DFT results

amorphous In-Ga-Zn-O (In:Ga:Zn = 3:1:2), O atom (bonded to 2 Ga and 2 Zn; 3.58 Å from the defect) at interstitial H (charge +1; as a hydroxyl; nearest metals Zn at 2.5 Å, In at 2.7 Å, Ga at 2.8 Å, Ga at 3.0 Å and In at 3.1 Å) by HSE06 on r2SCAN geometries (remark: such values missed their lab check; a learned potential made the glass; the structure isn't a minimum in HSE06) → quadrupole coupling C_Q of ¹⁷O 3.17 MHz
amorphous InGaZnO4 of low density (5.53 g/cm³), O atom (bonded to 2 Ga at 1.77 to 1.78 Å), defect-free, quenched sample 7 by HSE06 on r2SCAN geometries (remark: such values missed their lab check; a learned potential made the glass) → quadrupole coupling C_Q of ¹⁷O 5.20 MHz
amorphous indium-zinc oxide (2:1 In:Zn), O atom (bonded to 3 In; 3.85 Å from the defect) at interstitial H (charge -1; as H on metal; nearest metals Zn at 1.7 Å, In at 1.8 Å, Zn at 3.0 Å, In at 3.2 Å and In at 3.3 Å) by LAK on r2SCAN geometries (remark: such values missed their lab check; a learned potential made the glass; usually not the lowest form at this charge) → quadrupole coupling C_Q of ¹⁷O 2.35 MHz
amorphous In-Ga-Zn oxide (In:Ga:Zn = 1:3:6), O atom (bonded to 1 Ga and 3 Zn; 3.97 Å from the defect) at interstitial H (charge -1; as a hydroxyl; nearest metals Ga at 2.4 Å, Zn at 2.5 Å, Zn at 2.6 Å, Zn at 2.7 Å and Ga at 2.9 Å) by DFT (r2SCAN) (remark: such values missed their lab check; a learned potential made the glass; metals trap two of the electrons, and in HSE06 such forms are almost never as stable as charge +1; includes a lasting rearrangement of the glass) → quadrupole coupling C_Q of ¹⁷O 2.89 MHz, field-gradient asymmetry η 0.60